Simulation summary

gaseous FNO2 (name: nitryl fluoride) was studied in binary-encounter-Bethe (BEB) theory on G0W0 levels//ωB97X-D3(BJ) (remark: not checked against measurements), where its total electron-impact ionization cross section Q_ion(200 eV) equals 4.98 Å², its total electron-impact ionization cross section Q_ion(500 eV) equals 3.27 Å² and its total electron-impact ionization cross section Q_ion(1000 eV) equals 2.08 Å².

Within binary-encounter-Bethe (BEB) theory on G0W0 levels//ωB97X-D3(BJ), gaseous InF3(NHMe2) (name: (dimethylamine)trifluoroindium) (remark: not checked against measurements) is found to have a total electron-impact ionization cross section Q_ion(200 eV) of 13.5 Å², a total electron-impact ionization cross section Q_ion(500 eV) of 8.65 Å² and a total electron-impact ionization cross section Q_ion(1000 eV) of 5.44 Å².